First-principles data

| formula | symmetry | system | functional | remark | result |
|---|---|---|---|---|---|
| SnPTe3 | Pm, no. 6 | Pm order with 50% unlike pairs | DFT (r2SCAN) | - | DOS within ~0.4 eV of E_F 0.280 states/eV per atom; relative energy vs. P21/m ordering 3.903 meV atom⁻¹ |
| MnW5 | Cmmm | spins alternating (110) planes | DFT-PBEsol | - | DOS within ~0.4 eV of E_F 0.783 states/eV per atom; largest on-site spin moment 1.123 μB |
| Al2ZnCu3 | Imma, no. 74 | - | DFT (r2SCAN) | - | DOS within ~0.4 eV of E_F 0.168 states/eV per atom |
| ReMoNb2Se8 | P3m1, no. 156 | -3% biaxial strain in the (0001) plane | r2SCAN+rVV10 | - | DOS within ~0.4 eV of E_F 0.551 states/eV per atom; strain energy per atom 25.97 meV atom⁻¹; ⟨σ_∥⟩ (tension positive) -6.202 GPa |
| Sb6SeS5 | P1, no. 1 | at 2 GPa | DFT (LDA) | - | DOS within ~0.4 eV of E_F 0.177 states/eV per atom |
| ZnPtMnTi | I-4m2, no. 119 | - | DFT (LDA) | - | DOS within ~0.4 eV of E_F 1.074 states/eV per atom; largest on-site spin moment 1.313 μB |
| Mo6C5 | C2/m, no. 12 | - | DFT-PBEsol | - | DOS within ~0.4 eV of E_F 0.585 states/eV per atom; G_H 127.5 GPa; Hill-averaged Young's modulus 321.0 GPa; polycrystalline Poisson's ratio ν (Hill average) 0.258; longitudinal sound speed in the polycrystalline material 6.711 km/s; transverse elastic wave velocity in the polycrystal 3.831 km/s |
| Sn2CoAuNi8 | P3m1, no. 156 | - | WC | - | DOS within ~0.4 eV of E_F 1.182 states/eV per atom; spin polarisation of the electronic states near the Fermi level -30.40 %; largest on-site spin moment 1.578 μB |
| In3Cu5Ni4 | P3m1, no. 156 | - | HSE03 | - | DOS within ~0.4 eV of E_F 0.348 states/eV per atom |
| Pd9MnTa2 | I4/mmm, no. 139 | +1.2% uniaxial strain along [100] | DFT-PBEsol | not the ground state | DOS within ~0.4 eV of E_F 0.528 states/eV per atom; spin polarisation of the electronic states near the Fermi level 5.05 %; largest on-site spin moment 4.195 μB; strain energy per atom 1.696 meV atom⁻¹; axial stress under uniaxial loading (tensile positive) 3.007 GPa |
| In8CoLa2 | P4/mmm, no. 123 | - | hybrid DFT (HSE06) | - | DOS within ~0.4 eV of E_F 0.354 states/eV per atom; G_H 37.68 GPa; Hill-averaged Young's modulus 94.24 GPa; c11 116.6 GPa; c12 37.26 GPa; c13 35.59 GPa |
| Ni4Ti3RuGe4 | P3m1, no. 156 | - | DFT-PBEsol | - | DOS within ~0.4 eV of E_F 0.706 states/eV per atom |